At the r2SCAN meta-GGA level, a suspended (0001)-oriented film, 3.02 nm in thickness, of MoP (P-6m2) (conduction along [11-20] at 300 K, decomposed by atomic-sphere projection, ordered array of 5.5 hydrogen adatoms per nm² on the upper face of 19 atomic layers ending in molybdenum on both sides) shows a proportion of conductance from surface states in the ballistic limit (weight within 5 Å of the surface exceeding 75%) of 13 %.